First-principles data

Calculations on cubic Mn4InCo7Si4 (manganese indium cobalt silicide) (Fd-3m) (pair in the far arrangement) with r2SCAN meta-GGA yield a minimum In–In separation of 4.974 Å. With r2SCAN meta-GGA, we obtain for La6Cu3Zn10In2Ga9 (P1) (middle pair) a minimum In–In separation of 4.477 Å. Calculations on orthorhombic Mg7InCu2Ga2 intermetallic (I222) (dopants on nearby sites) with r2SCAN meta-GGA yield a minimum In–In separation of 2.956 Å. With r2SCAN meta-GGA, we obtain for Ag4Cu2Al7In (Pm) (close pair) a minimum In–In separation of 2.911 Å.